Calculated properties

Q: What does r²SCAN give for triclinic ordered In3Te2Se1.5S0.5 in P1?
A: The mean atomic volume is 28 Å³/atom.

Q: What does PET-OMat-S (machine-learned potential) give for tetragonal ordered Hf0.5Ti0.5NbGe in I4mm (remark: without LO-TO splitting)?
A: The highest phonon wavenumber at q = 0 (without LO–TO splitting) is 295 1/cm.

Q: What does OFR2 give for a neutral missing Al atom (site 2 of 2) in orthorhombic ordered In1.5Al1.5BN4 in Cmm2 (simulation box of 32 atoms)?
A: The calculated width of the largest electronic gap close to EF is 0.536 eV and the calculated ε(lowest unoccupied) − ε(highest occupied) is 0.000 eV.

Q: What does r²SCAN give for tetragonal Nb-Re-Rh compound Nb7ReRh8 in I4/mmm (intermediate pair configuration)?
A: The lattice parameter a is 8.002 Å, the cell length c is 15.45 Å and the shortest Re–Re distance is 3.979 Å.

Q: What does r²SCAN give for tetragonal hafnium zirconium nickel antimonide (Hf2ZrNi4Sb4) in I-42m?
A: The lattice parameter a is 6.053 Å and the cell length c is 11.94 Å.

Task: estimate the GGA-PBEsol result for O at the N position in hexagonal potassium nitride (K3N) in P63/mcm (site fraction 1/6).
Answer: electronic density of states near the Fermi level (within about 0.4 eV) 0.783 states/eV per atom

Task: estimate the LDA result for tetragonal Nb-Ga compound NbGa in I41/amd.
Answer: electronic density of states near the Fermi level (within about 0.2 eV) 0.295 states/eV per atom

Q: What does r²SCAN give for Li at the Ru position in B20 RuGe (site fraction 1/16)?
A: The substitution energy E_sub is -0.4 eV.

Q: What does HSE give for monoclinic Al3B3P4As2 in Cm?
A: The lattice parameter a is 18.95 Å, the b-axis length is 3.567 Å and the cell length c is 6.221 Å.

Q: What does PBEsol+SOC give for orthorhombic thallium manganese chloride (TlMnCl3) in Pnma?
A: The maximum spin magnetic moment on a single atom is 4.439 μB and the largest absolute orbital contribution to an atom's magnetic moment is 0.003 μB.
Experiment gives TlMnCl3 (phase not stated) an ordered moment of 4.7 μB (for Mn, 77 K).

Task: estimate the PET-MAD-S 1.6 (machine-learned potential) result for Hf3Zn2 in P4/mmm.
Answer: mean atomic volume 19 Å³/atom

Task: estimate the HSE result for cubic ordered Cd0.75Hg0.25S in Pm-3m (remark: doubtful: it includes the strain energy of another functional's geometry).
Answer: mixing energy relative to CdS and HgS in the Fm-3m structure 1.953 meV per atom

Q: What does GGA-PBEsol give for the (010) surface of Ti2AgAl3 in Cmmm (6.2 Å film)?
A: The electronic density of states near the Fermi level (within about 0.2 eV) is 1.017 states/eV per atom.

Q: What does HSE give for the (100) surface of Ni5Ge in Cmmm (7.1 Å film) (remark: doubtful: the cells may be in different spin or electronic states, so their differences needn't come from the stated change)?
A: The net magnetization is 0.6 Bohr magnetons per atom.

Q: What does MACE-MPA-0 (machine-learned potential) give for ScCu4P2 in R-3m?
A: The mean atomic volume is 14 Å³/atom.

Task: estimate the PET-OMat-S (machine-learned potential) result for tetragonal niobium silicide (Nb2Si) in I4/mcm.
Answer: mean atomic volume 17 Å³/atom

Task: estimate the MS0 result for trigonal ordered Hf1.5Ti1.5CN2 in P3m1.
Answer: electronic density of states near the Fermi level (within about 0.4 eV) 0.304 states/eV per atom

Task: estimate the r2SCAN+D3(BJ)+SOC result for a (1 0 0)-oriented surface of monoclinic magnesium hafnium titanium nitride (Mg3Hf2TiN6) in C2/m (slab thickness = 19.8 Å).
Answer: electron affinity (EA) 2.8 eV

Task: estimate the r²SCAN result for CsRbSrSe2O8 in R3m.
Answer: electron effective mass m* 0.52 m0

Q: What does r2SCAN+D4+SOC give for tetragonal Ba-Ga compound BaGa (1 0 0) in I4/mmm (slab thickness = 3.7 Å)?
A: The vacuum work function is 3.4 eV.

Q: What does r²SCAN give for tetragonal Ti-V-Ir compound Ti2V2Ir in I4/mmm?
A: The electronic density of states near the Fermi level (within about 0.2 eV) is 0.955 states/eV per atom.

Q: What does GGA-PBEsol give for monoclinic Cd6SSe4Te (1 0 0) in C2 (slab thickness = 12.9 Å)?
A: The surface energy γ is 0.3 J m-2.

Q: What does GGA-PBEsol give for monoclinic cesium barium zinc sulfide (Cs2BaZn2S4) in C2/m?
A: The formation energy is -1.3 eV per atom.

Task: estimate the GGA-PBEsol result for a (100) film of SrCo2Ga2 (about 10 Å thick, with Cd for the outermost Ga).
Answer: electronic density of states near the Fermi level (within about 0.2 eV) 0.861 states/eV per atom, spin polarization near EF -38.46 % and maximum spin magnetic moment on a single atom 0.972 μB